## Pd5ZnP [P4/mmm, no. 123]
DFT-r2SCAN results
highest phonon frequency: 333 cm-1
mean phonon frequency: 159 cm-1
Debye temperature of the mean phonon frequency: 305 K
widest phonon gap: 33 cm-1
zero point energy: 29.5 meV/atom
isochoric specific heat at 298 K: 0.262 J/(g K)

## YCo4B4 [P4_2/nmc, no. 137]
DFT-r2SCAN results
highest phonon frequency: 819 cm-1
mean phonon frequency: 354 cm-1
Debye temperature of the mean phonon frequency: 680 K
widest phonon gap: 202 cm-1
zero point energy: 65.9 meV/atom
isochoric specific heat at 298 K: 0.471 J/(g K)

## SrZrSi3O9 [P-6c2, no. 188]
DFT-r2SCAN results
highest phonon frequency: 1123 cm-1
highest longitudinal phonon frequency at gamma: 1123 cm-1
mean phonon frequency: 476 cm-1
Debye temperature of the mean phonon frequency: 914 K
widest phonon gap: 99 cm-1
zero point energy: 88.6 meV/atom

## Rb2LiCrI6 [C2/m]
r2SCAN+U+rVV10 results
highest phonon frequency: 291 cm-1
highest longitudinal phonon frequency at gamma: 291 cm-1
mean phonon frequency: 95 cm-1
Debye temperature of the mean phonon frequency: 182 K
widest phonon gap: 48 cm-1
zero point energy: 17.7 meV/atom